Simulation summary

crystal & space group & case & method & remark & result \\
\hline
Mo(CH$_3$)F$_4$ on Mo(110) & - & - & rev-vdW-DF2 & some starts fell apart, so it may be short-lived & adsorbate net charge from Bader charge analysis -1.42 e; adsorbate-induced work function change, one adsorbate per 1.12 nm² 0.78 eV; ω$_{max}$ of the adsorbate (harmonic) 3006 cm^-1 \\
reduced-density amorphous InGaZnO$_4$ (ρ = 5.24 g cm⁻³) & - & O atom (bonded to 2 In and 1 Ga; to 1 In, 1 Ga and 1 Zn without the defect; 3.19 Å from the defect) at an O vacancy (charge +2; the missing O was bonded to 2 In and 2 Zn; nearest metals In at 2.0 Å, Zn at 2.2 Å, Zn at 2.3 Å, Ga at 3.4 Å and Ga at 3.8 Å) & HSE06 on r²SCAN geometries & such values missed their lab check; a learned potential made the glass; includes a lasting rearrangement of the glass & electric quadrupole coupling constant C_Q of the O-17 nucleus 4.61 MHz \\
elementary step CHOH* + * → HCO* + H* on Al$_3$Ti(110) with Al termination & - & - & rev-vdW-DF2 & this method missed its lab check & energy barrier for the surface reaction from the adsorbed initial state 0.51 eV \\
gaseous ZrCp2Cl2 & - & - & PBE0-D3(BJ) & - & total dipole moment 4.56 D; HOMO energy (E$_{HOMO}$) -6.99 eV; calculated HOMO-LUMO gap 5.19 eV; zero-point vibrational energy (ZPVE) 452.9 kJ mol⁻¹; molar entropy in the standard state at 298 K 470 J/(mol K) \\
Mg2Ir5BeB2 & P4/mbm & r2SCAN structure & r²SCAN + SOC & - & v$_F$ (Fermi-surface average) 5.65 ×10⁵ m/s \\
a-HfO$_2$ (6.7 OH/nm²) & - & reaction HfCl4 → HfCl3* + Cl* at a full inhibitor layer of trimethoxy(phenyl)silane (bound by SiPh(OMe)3 + H* → SiC8H11O2* + CH4O; 2.5 per nm²), 1.19 nm² periodic slab model & HSE06-D3(BJ)//r²SCAN+rVV10 & not checked against measurements; one patch of a glass that a learned potential made & adsorbed-product state energy with respect to the isolated reactants 0.47 eV \\
non-crystalline Al$_2$O$_3$ carrying 7.2 fluorine atoms per nm² of surface & - & surface O atom (bonded to 3 Al; 2.1 Å below the surface's top heavy atom; one of 7 alike) & PBEsol ΔSCF on r²SCAN+rVV10 geometries & its lab check passed, but had no case like this; one small patch, and a learned potential made the glass; the surface is metastable, as it has a lower form & oxygen 1s ionisation energy referred to the vacuum level and calibrated against one measured line 537.59 eV; binding energy offset of the oxygen 1s photoemission peak from the substrate's own peak -0.15 eV \\
PSG with a cation fraction P/(P + Si) of 1/9 (model Si$_{32}$P$_4$O$_{74}$) & - & reaction Si-O + HCl → Si-Cl + H-O of one molecule with one Si-O bond, scission of a representative 1.61 Å bond, with 4 O around the attacked silicon and 2 Si subtending 158° at the leaving oxygen & transition-state theory on r²SCAN+rVV10 & not checked against measurements; the glass is a bond-switching model; no tunnelling or back reaction & pre-exponential factor including the ZPE term at 900 °C (log10 of the value in s⁻¹) 11.8 \\